Computed values

- 4H-silicon carbide, Pt$_{\mathrm{C}}$, 4H polytype, quasicubic carbon site, +2 charge state, defect density 1 × 10²⁰ cm⁻³, relaxation time approximation at 300 K without phonon-electron scattering: HSE06 (partly with r2SCAN force constants) + T-matrix and Boltzmann transport (remark: the same calculation in r2SCAN missed its lab check on dopants that give free carriers; the defect's scattering is probably a little low; from a small supercell, whose images affect the defect strongly) phonon frequency (below which 50% of the heat is carried) 5.4 THz, phonon mean free path (below which 50% of the heat is carried) 120 nm